Simulation summary

Crystal & Case & Functional & Remark & Result \\
\hline
an O vacancy in amorphous In-Ga-Zn oxide (In:Ga:Zn = 2:3:1) & Fermi level at the conduction band minimum, against ½O2 & HSE06 (relaxed in HSE06) & a learned potential made the glass; not checked against measurements & standard deviation over sites of the formation energy (charge +2) 0.77 eV \\
O vacancy occupied by a single H atom in amorphous In-Ga-Zn-O (In:Ga:Zn = 1:3:2) & Fermi level at the conduction band minimum, against ½O2 and ½H2 & HSE & a learned potential made the glass; not checked against measurements; some of its traps are shallow in r2SCAN, and may ionise in a larger cell & standard deviation over sites of the formation energy (charge -1) 0.49 eV \\
an O vacancy holding one H in amorphous In-Ga-Zn oxide (In:Ga:Zn = 3:2:1) & Fermi level at the conduction band minimum, against ½O2 and ½H2 & DD-PBE0 & a learned potential made the glass; not checked against measurements; some of its traps are shallow in r2SCAN, and may ionise in a larger cell & standard deviation over sites of the formation energy (charge -1) 0.44 eV \\
an O vacancy holding two H in amorphous In-Zn oxide (In:Zn = 1:5) & Fermi level at the conduction band minimum, against ½O2 and ½H2 & HSE06 (relaxed in HSE06) & a learned potential made the glass; not checked against measurements & standard deviation over sites of the formation energy (charge +2) 0.41 eV; standard deviation over sites of the formation energy (charge 0) 0.36 eV \\
F interstitial in amorphous In-Ga-Zn-O (In:Ga:Zn = 1:1:4) & Fermi level at the conduction band minimum, against ½F2 & HISS & a learned potential made the glass; not checked against measurements & standard deviation over sites of the formation energy (charge -1) 0.18 eV \\
one N atom replacing one O atom in a-InGaZnO4 at a reduced density of 5.24 g/cm³ & Fermi level at the conduction band minimum, against ½N2 and ½O2 & HSE06 (relaxed in HSE06) & a learned potential made the glass; not checked against measurements, and a related check on crystals missed & standard deviation over sites of the formation energy (charge +1) 0.38 eV; standard deviation over sites of the formation energy (charge 0) 0.16 eV; standard deviation over sites of the formation energy (charge -1) 0.33 eV \\
interstitial Cl in amorphous Ga2O3 & Fermi level at the conduction band minimum, against ½Cl2 & r²SCAN & a learned potential made the glass; not checked against measurements & standard deviation over sites of the formation energy (charge -1) 0.32 eV \\
H interstitial in amorphous In-Ga-Zn-O (In:Ga:Zn = 3:1:1) & Fermi level at the conduction band minimum, against ½H2 & r²SCAN & a learned potential made the glass; not checked against measurements & standard deviation over sites of the formation energy (charge +1) 0.21 eV; standard deviation over sites of the formation energy (charge -1, counting only the hydride at -1) 0.25 eV \\